{"formula": "Ti at the Σ3 (112)[1-10] symmetric tilt grain boundary (coherent twin) in bcc Mo", "case": "1.37 solute atoms per nm²", "xc": "r2SCAN meta-GGA", "remark": "this method missed its lab check; the solute's site lies off the boundary plane", "ΔE_seg of the lowest-energy segregation site vs. the most stable bulk Mo site (negative = favourable) [eV]": 0.13}